DFT results

We ran PBEsol on a V_{S}^{0} center (site 1 of 2) in a sheet of Sb2SSeTe (20 atoms per supercell) and found that its electron affinity is 4.4 eV.
We ran HSE06 on Th2N2S (11-20) (P-3m1, no. 164) (film thickness 8.0 Å) and found that its electron affinity is 1.8 eV.
When a V_{Cd}^{0} center in a sheet of CdMn2Br6 (36 atoms per supercell) is calculated with HSE06, the electron affinity is 6.9 eV.
When Cd2P3I (010) (C2/c, no. 15) (film thickness 9.3 Å) is calculated with HSE06, the electron affinity is 4.0 eV.
When the (11-20) surface of Y2Cu2GeSn (P3m1) (4.4 Å film) is calculated with BEEF-vdW, the electron affinity is 3.6 eV.
We ran SCAN+rVV10 on ZnIn4P4S (11-20) (R3m, no. 160) (film thickness 8.2 Å) and found that its electron affinity is 4.0 eV.
When monoclinic HfO2 (100) (P21/c, no. 14) (film thickness 15.1 Å) is calculated with r²SCAN, the electron affinity is 3.3 eV. Experiment gives HfO2 (phase not stated) an electron affinity of 2.5 eV.
We ran rSCAN on cubic Mg2Ge (110) (film thickness 9.0 Å) and found that its electron affinity is 3.5 eV.